DFT results

- the gas-phase protolysis ScCp2Cl + CH3CH2OH → Sc(CH3CH2O)Cp2 + HCl: collision-limit rate theory on PBE0-D3(BJ)//ωB97X-D3(BJ) (remark: the same calculation in ωB97M-V missed its lab check on rates; no saddle was found, and the real rate may be far lower) log10 of an upper bound on the rate constant in cm³ molecule⁻¹ s⁻¹ (100 °C, high-pressure limit) -18.9, log10 of an upper bound on the rate constant in cm³ molecule⁻¹ s⁻¹ (200 °C, high-pressure limit) -17.3, log10 of an upper bound on the rate constant in cm³ molecule⁻¹ s⁻¹ (300 °C, high-pressure limit) -16.2, log10 of an upper bound on the rate constant in cm³ molecule⁻¹ s⁻¹ (400 °C, high-pressure limit) -15.4